{"formula": "rock salt ZnO with Mg on 4.17% of the cation sites", "case": "stress-free, one quasi-random Zn46Mg2O48 cell", "xc": "GGA-PBEsol", "remark": "not checked against measurements", "a [Å]": 4.262}
{"formula": "Si-doped, O-deficient polar orthorhombic Pca2_1 Hf₀.₅Zr₀.₅O₂ with Si on 3.12% of cation sites and uncompensated vacancies on 1.56% of O sites", "case": "fully relaxed Zr₁₆Hf₁₅SiO₆₃ supercell, one special quasi-random structure", "xc": "r2SCAN meta-GGA", "remark": "not checked against measurements", "a [Å]": 5.274, "unit-cell dimension along the b axis [Å]": 5.042, "c-axis length [Å]": 5.084}